DFT results

Q: What does LDA give for ferroelectric NaNO₂ (+1% equibiaxial strain in (010))?
A: The strain energy Es is 0.489 meV atom⁻¹ and the average in-plane stress (tensile positive) is 0.638 GPa.

Q: What does EDIP (force field) give for 3C-SiC (space group F-43m) (+3% biaxial strain in the (110) plane)?
A: The strain energy Es is 27.80 meV atom⁻¹ and the average in-plane stress (tensile positive) is 13.78 GPa.

Task: estimate the rigid-ion Morse (force field) result for TiSiO₄ (space group I4̄m2) (uniaxial ε_[110] = +2.4%, ε⊥ = 0).
Answer: strain energy Es 7.224 meV atom⁻¹ and uniaxial tensile stress (negative in compression) 9.208 GPa

Q: What does PET-OMat-S (machine-learned potential) give for zinc-blende AlP (space group F-43m) (-0.5% biaxial strain in the (001) plane)?
A: The strain energy Es is 0.443 meV atom⁻¹ and the average in-plane stress (tensile positive) is -0.666 GPa.

Q: What does PET-OMat-S (machine-learned potential) give for fluorite-type SrCl₂ (uniaxial strain ε = -4.5% along [111])?
A: The strain energy Es is 4.946 meV atom⁻¹ and the uniaxial tensile stress (negative in compression) is -1.185 GPa.

Q: What does rev-vdW-DF2 give for half-Heusler LiZnP (uniaxial strain ε = -1.5% along [001])?
A: The strain energy Es is 1.253 meV atom⁻¹ and the uniaxial tensile stress (negative in compression) is -1.665 GPa.

Task: estimate the r2SCAN result for Ga (space group Cmce) (uniaxial strain ε = -1% along [100]) (remark: doubtful).
Answer: strain energy Es 0.427 meV atom⁻¹

Q: What does PET-OMat-S (machine-learned potential) give for sphalerite ZnSe (uniaxial strain ε = -2.4% along [001])?
A: The strain energy Es is 1.935 meV atom⁻¹ and the uniaxial tensile stress (negative in compression) is -1.065 GPa.

Q: What does Stillinger-Weber (force field) give for wurtzite ZnS (space group P6₃mc) (-0.75% equibiaxial strain in (0001))?
A: The strain energy Es is 0.778 meV atom⁻¹ and the average in-plane stress (tensile positive) is -0.880 GPa.

Task: estimate the r2SCAN result for NaNCO (space group R3m) (+2% equibiaxial strain in (112̄0)).
Answer: strain energy Es 2.491 meV atom⁻¹ and average in-plane stress (tensile positive) 1.538 GPa

Task: estimate the PBEsol result for dolomite CaMgC₂O₆ (space group R3̄) (under biaxial strain of -3% in the (0001) plane, other dimensions fixed).
Answer: strain energy Es 19.07 meV atom⁻¹ and average in-plane stress (tensile positive) -9.657 GPa

Task: estimate the r2SCAN result for body-centered cubic Rb (-1.6% equibiaxial strain in (001)) (remark: doubtful: the k-mesh, or the interpolation on it, may be too coarse).
Answer: strain energy Es -0.251 meV atom⁻¹ and average in-plane stress (tensile positive) 0.017 GPa

Q: What does PBEsol give for delta-Al₃Ni₂ (uniaxial strain ε = +1% along [0001]) (remark: doubtful)?
A: The strain energy Es is 1.242 meV atom⁻¹.

Q: What does PBEsol give for delafossite CuAlO₂ (space group R3̄m) (+1% equibiaxial strain in (0001))?
A: The strain energy Es is 1.681 meV atom⁻¹.

Q: What does PET-OMat-S (machine-learned potential) give for Al₂BP₃ (space group I4̄m2) (uniaxial strain ε = +0.5% along [100])?
A: The strain energy Es is 0.181 meV atom⁻¹ and the uniaxial tensile stress (negative in compression) is 0.718 GPa.

Q: What does PET-OMat-S (machine-learned potential) give for ZnSiN₂ (space group R3̄m) (+1% equibiaxial strain in (112̄0))?
A: The strain energy Es is 2.514 meV atom⁻¹ and the average in-plane stress (tensile positive) is 4.493 GPa.